DFT results

compound  space group  case  functional  remark  E_surf [J/m²]
barium magnesium gold silicide (Ba2MgAu6Si)  R-3m  (11-20) slab, 13.5 Å slab  HSE06  doubtful: it includes the strain energy of another functional's geometry  0.61
(100) melilite-type Ba2CuGe2O7 surface  -  4.2 Å slab  PBEsol  -  0.74
(001) intermetallic Ti6Ru5Ir surface  Immm  6.5 Å slab  MACE-MPA-0 (machine-learned potential)  -  2.35
BaYAgSe3  Cmcm  (110) surface, 8.1 Å film  PET-OMAD-S (machine-learned potential)  -  0.57
GaAl3PSb3  R3m  (11-20) surface, 8.5 Å film  PBEsol  -  0.56
(110) intermetallic Mo5Pt4 surface  I4/mmm  17.7 Å slab  HSE06  doubtful: it includes the strain energy of another functional's geometry  2.25
BaZnGe3  I4mm  (100) surface, 9.4 Å film  BLYP  doubtful: it includes the strain energy of another functional's geometry  0.27
SrAuZn2Sn  I4mm  (100) surface, 4.4 Å film  PBEsol  -  0.83